Calculated properties

Hf$_{0.5}$Zr$_{0.5}$O$_2$ (polar orthorhombic Pca2₁) doped with Sr on 3.12% of the cation sublattice and charge-balanced by vacancies on 1.56% of O sites, ε = 0% (biaxial), (001) film, Zr$_{16}$Hf$_{15}$SrO$_{63}$ SQS supercell, uniform P reversal, spacer and polar layers trading places by HSE06 on r2SCAN+rVV10 geometries (remark: not checked against measurements) → transition-state energy for polarization switching, relative to the initial polar state 54.5 meV per formula unit
t-Hf$_{0.5}$Zr$_{0.5}$O$_2$ (101) slab in vacuum (P42/nmc, 6 cation layers), indexed on a 3.6 × 3.6 × 5.2 Å cell, Hf and Zr in alternate planes, 1×2 cell, bare, doped with 2 Y for Hf and 1 O vacancy per 90 Å² cell, dopants in the middle layers by LDA on r2SCAN+rVV10 geometries (remark: not checked against measurements) → solution energy relative to bixbyite Y$_2$O$_3$ and monoclinic HfO$_2$ -0.128 eV per Y
bare monoclinic-phase ZrO$_2$ (-111) substrate, F atom (bonded to N; one of 3 alike) of intact adsorbed NF3, θ = 0.75 nm⁻² by r2SCAN ΔSCF on r2SCAN+rVV10 geometries (remark: its lab check passed, but had no case like this; at best metastable, as a reacted form is lower; less sure, as electrons probably drifted into a level that the hole pulls down) → BE(F 1s) relative to E$_{vac}$ of the surface prior to adsorption (single-line experimental calibration) 693.80 eV
surface reaction CH$_3$CO_ads → CH$_3$C_ads + O_ads on single-crystal Ir(100) by r2SCAN+rVV10//rev-vdW-DF2 (remark: not checked against measurements) → energy of reaction with all species adsorbed separately -0.14 eV
Ru(dmpd)2* → Ru(CH$_3$C(CH)CHC(CH$_2$)CH$_3$)(dmpd)* + H* on Ru(10-15) with 5.9 NH nm⁻² preadsorbed, 1.69 nm² cell, dmpd: 2,4-dimethylpentadienyl by harmonic transition-state theory on RPBE//rev-vdW-DF2 (remark: the layer rearranges into a higher form than its reference, and a lower one may exist; the search may have missed a lower arrangement of the layer; may be too fast, as any rise to the separated fragments isn't counted) → log10 of the probability of reaction per impinging gas molecule at 300 °C, provided the layer does not block it -23.3
Ti (P63/mmc), free-standing 1.11 nm thick (10-11) film, 10 atomic layers, both faces Ti-terminated and cut 0.37 Å above the next layer by RPBE on rescaled r2SCAN geometries (remark: this method missed its lab check on elements' work functions) → work function Φ 3.91 eV
hydrogen-terminated silicon (110) with one Si-H bond per top-layer atom, etch step (*Si)(*SiH)2Si(OCH3) + HF(g) → (*Si)(*SiH)SiF(OCH3) + *SiH2 (HF breaking the Si-Si chain bond), simulation cell of 1.25 nm² by HSE06-D3(BJ)//r2SCAN+rVV10 with a CCSD(T) cluster correction (remark: not checked against measurements) → reactant adsorption energy (negative if bound) -0.28 eV, E(product) − E(separated reactants) -0.21 eV
amorphous-phase Ta$_2$O$_5$, one Ne atom, guest in the most stable position of one cell, its centre 2.38 Å from the nearest atom of the empty glass, nearest guest–host pair Ne–O at 2.49 Å by r2SCAN on r2SCAN+rVV10 geometries (remark: not checked against measurements; a learned potential made the glass) → solution energy (relative to the free gas, negative if bound) 0.15 eV
a rearranged form of bare C54-TiSi2(001), after adsorbing 7.7 O per nm², 1.57 nm² cell by r2SCAN+rVV10 (remark: a rebuilt layer, which a real surface needn't reach) → average Bader charge on added O atoms bonded to 1 Si and 1 Ti -1.46 e, O–Ti bond length averaged over added O with 1 Si and 1 Ti neighbours 1.932 Å, mean O-Si bond length for added O bonded to 1 Si and 1 Ti 1.613 Å
Si$_{0.5}$Ge$_{0.5}$(100)(2×1) with two H per dimer (one on each atom), etch step (*Ge)2(*SiH)Ge• + SF4(g) → (*Ge)2(*SiH)GeF + SF3(g) (the dangling bond taking F from SF4), simulation cell of 1.22 nm² by r2SCAN+rVV10 (remark: a structure isn't fully relaxed; one random arrangement of the alloy) → newly formed Ge–F bond distance in the product state 1.77 Å
perovskite BaZrO$_3$ supercell of 8 formula units with 1 Ba replaced by La and another 1 by Li, lowest-energy configuration found, zero stress, space group Pm, pseudocubic axes with a ≤ b ≤ c by GGA-PBEsol (remark: the same calculation in r2SCAN+rVV10 missed its lab check; the cell is polar, so this may be a frozen ferroelectric's response) → ω$_{soft}$ (E ∥ a) 37 1/cm, frequency of the b-polarised soft phonon 37 1/cm, soft phonon frequency for polarization along c 37 1/cm, fractional soft-mode contribution to ε$_{ion}$ along a 0.47, soft-mode dielectric strength normalised to the sum over all polar phonons (E ∥ b) 0.12, ratio of the soft-mode dielectric strength to the ionic permittivity along c 0.57
F on O's site in amorphous In-Ga oxide (In:Ga = 1:1), at an O site originally bonded to Ga at 1.85 Å, Ga at 1.88 Å, Ga at 2.04 Å by DD-PBE0 (remark: a learned potential made the glass; not checked against measurements; one site in one model; includes a lasting rearrangement of the glass) → Fermi level, counted upwards from the conduction band minimum, at which the ion takes two electrons and parts into a neutral O vacancy and a distant ion (charge +1) 0.56 eV
monoclinic Hf$_{0.75}$Zr$_{0.25}$O$_2$, space group P21/c, with Si substituted on 6.25% of the cation sublattice, zero external stress, random alloy modelled by one Hf$_{23}$Zr$_7$Si$_2$O$_{64}$ SQS by DFT-LDA (remark: not checked against measurements) → energy relative to the polar orthorhombic Pca2_1 phase -40.8 meV per formula unit
six-coordinate site of α-AlF$_3$(01-12), reaction Al* + 3 F* + 3 Hdmae(g) → Al vacancy + Al(dmae)3(g) + 3 HF(g) (dmae = 2-dimethylaminoethoxide) at a top Al atom (originally bonded to 6 F), surface area of 1.92 nm² per cell by HSE06-D3(BJ)//r2SCAN+rVV10 (remark: r2SCAN+rVV10 missed its lab check on which materials etch) → overall energy of reaction per atom etched 5.10 eV
cubic calcium oxide (No. 225), under uniaxial tension along [110], all other stress components relaxed by r²SCAN → dilatation at 15% applied strain in tension 9.3 %
(10-10) LaCl$_3$ surface, reaction La* + 3 Cl* + SMe2(g) → La vacancy + LaCl3(SMe2)(g) at a top La atom (originally bonded to 8 Cl), surface area of 1.96 nm² per cell by rev-vdW-DF2//r2SCAN+rVV10 (remark: not checked against measurements) → overall energy of reaction per atom etched 3.46 eV